Simulation summary

Within r2SCAN+rVV10, one Ar atom in densified amorphous SiO2 (at one cell's bottleneck, in a ring of 10 Si and 10 O atoms, centred 1.99 Å from the nearest atom of the undisturbed glass, closest contact Ar to O 2.53 Å) (remark: the glass is a bond-switching model) is found to have a length of the diffusive jump over the energy barrier of 5.4 angstrom, a max net atomic shift over the hop (glass atoms only) of 0.3 angstrom, a barrier height of that single hop above the higher of its two minima, at coarser numerical settings of 1.44 eV and a single-hop migration barrier from the deeper site (coarser settings) of 2.29 eV.